Calculated properties

We ran HSE06 on r2SCAN geometries on an O atom (bonded to 3 In; to 4 In without the defect; 1.87 Å from the defect) at an O vacancy (charge +2; the missing O was bonded to 4 In; nearest metals In at 1.8 Å, In at 2.3 Å, In at 2.7 Å, In at 2.7 Å and In at 3.4 Å) in amorphous oxide of In and Zn in the atomic ratio 1:1 (remark: such values missed their lab check; a learned potential made the glass; the structure isn't a minimum in HSE06; includes a lasting rearrangement of the glass) and found that its ¹⁷O quadrupole coupling C_Q (eQV_zz/h) is 3.99 MHz.